r²SCAN+rVV10 gives GaAl2Se2S2 in P-3m1 a total magnetic moment per atom of 0.00 μ_B/atom.